Computed values

B3LYP-D4/C-PCM predicts that the third transition state in the aqueous cleavage of the Y-O bond of YCl2(H2O)-OY(OH)2(H2O) (a cluster model of Y2O3) by HCl (3 further explicit waters, etchant at 1 mol/L, its parts already together, a path on which the metal first binds the new group; at this point: Y-O breaks) has a Y-O distance (bond to the leaving group) of 3.151 Å and a magnitude of the imaginary frequency of 111 cm-1.
ωB97X-D3(BJ) predicts that gaseous YOBr (name: bromooxoyttrium) has a Y-O distance of 1.794 Å, a Y-Br distance of 2.638 Å and a Br-Y-O angle of 122 degrees.
B3LYP-D4/C-PCM gives the third transition state in the aqueous cleavage of the Y-O bond of Y(OH)2(H2O)-OSi(OH)3 (a cluster model of a silicate of Y) by H2O2 (keeping its O-O bond) (3 further explicit waters, etchant at 1 mol/L, a path on which the metal first binds the new group; at this point: 2 H transfers) a Y-O distance (bond to the leaving group) of 2.403 Å and a magnitude of the imaginary frequency of 1073 cm-1.
PBE0-D3(BJ) predicts that gaseous Y(OSiMe3)3 has a Y-O distance (centre to ligand) of 2.042 Å, an intrinsic atomic orbital charge on the central Y of 1.50 e and a Bader charge on the central Y of 2.27 e.
B3LYP-D4/C-PCM predicts that the third intermediate in the aqueous cleavage of the Y-O bond of Y(OH)2(H2O)-OSi(OH)3 (a cluster model of a silicate of Y) by HF2⁻ (3 further explicit waters, etchant at 1 mol/L, a path on which the metal first binds the new group; at this point: with the bond whole and a new group other than water on the metal) has a Y-O distance (bond to the leaving group) of 2.440 Å.
B3LYP-D4/C-PCM predicts that the Y2O3 cluster model Y(OH)2(H2O)-OY(OH)2(H2O) in the intermediate state of its Y–O bond-breaking reaction with F⁻ in water (3 further explicit waters, etchant at 1 mol/L, a path on which the metal first binds the new group; at this point: with the bond whole and a new group other than water on the metal) has a Y-O distance (bond to the leaving group) of 2.319 Å, a Y-F distance (new bond) of 2.138 Å and an angle between the new bond and the bond to the leaving group of 93 degrees.
B3LYP-D4/C-PCM predicts that the second transition state in the aqueous cleavage of the Y-O bond of YCl2(H2O)-OY(OH)2(H2O) (a cluster model of Y2O3) by H2O2 (keeping its O-O bond) (3 further explicit waters, etchant at 1 mol/L, a path on which the metal first binds the new group; at this point: H transfer) has a Y-O distance (bond to the leaving group) of 2.278 Å and a magnitude of the imaginary frequency of 662 cm-1.
B3LYP-D4/C-PCM predicts that transition state 3 of the YCl2(H2O)-OY(OH)2(H2O) + HF2⁻ reaction in water (Y–O scission pathway, cluster model of Y2O3) (3 further explicit waters, etchant at 1 mol/L, a path on which the metal first binds the new group; at this point: 2 H transfers) has a Y-O distance (bond to the leaving group) of 2.428 Å and a magnitude of the imaginary frequency of 1153 cm-1.
B3LYP-D4/C-PCM predicts that the first transition state in the aqueous cleavage of the Y-O bond of Y(OH)2(H2O)-OSi(OH)3 (a cluster model of a silicate of Y) by HF (3 further explicit waters, etchant at 1 mol/L, a path on which the metal first binds the new group; at this point: Y-F forms) has a Y-O distance (bond to the leaving group) of 2.140 Å, a magnitude of the imaginary frequency of 96 cm-1, a Y-F distance (forming bond) of 3.036 Å and an angle between the forming bond and the bond to the leaving group of 85 degrees.
B3LYP-D4/C-PCM predicts that the first intermediate in the aqueous cleavage of the Y-O bond of Y(OH)2(H2O)-OSi(OH)3 (a cluster model of a silicate of Y) by F⁻ (3 further explicit waters, etchant at 1 mol/L, a path on which the metal first binds the new group; at this point: with the bond whole and a new group other than water on the metal) has a Y-O distance (bond to the leaving group) of 2.298 Å, a Y-F distance (new bond) of 2.140 Å and an angle between the new bond and the bond to the leaving group of 177 degrees.
B3LYP-D4/C-PCM predicts that the fourth transition state in the aqueous cleavage of the Y-O bond of Y(OH)2(H2O)-OSi(OH)3 (a cluster model of a silicate of Y) by H2O2 (keeping its O-O bond) (3 further explicit waters, etchant at 1 mol/L, a path on which the metal first binds the new group; at this point: Y-O breaks) has a Y-O distance (bond to the leaving group) of 3.128 Å and a magnitude of the imaginary frequency of 88 cm-1.
B3LYP-D4/C-PCM gives the first transition state for Y-O bond cleavage by F⁻ in the Y2O3 cluster model YF2(H2O)-OY(OH)2(H2O) in water (3 further explicit waters, etchant at 1 mol/L, a path on which the metal first binds the new group; at this point: Y-F forms) a Y-O distance (bond to the leaving group) of 2.290 Å, a magnitude of the imaginary frequency of 99 cm-1, a Y-F distance (forming bond) of 2.927 Å and an angle between the forming bond and the bond to the leaving group of 75 degrees.